Simulation summary

## As2Se2S in C2/m, no. 12
r²SCAN+rVV10 and r²SCAN results
strongest infrared line wavenumber: 54 cm⁻¹
highest infrared intensity among the vibrational modes: 735 km/mol
total intensity of the IR-active modes: 3022 km/mol
highest LO frequency of the IR-active modes: 351 cm⁻¹

## Na8UO6 in R-3, no. 148, at 300 K
r²SCAN+rVV10 results
κph ∥ a: 5.3 W/m·K
lattice thermal conductivity κl in the b direction: 5.3 W/m·K
lattice thermal conductivity along [001]: 2.0 W/m·K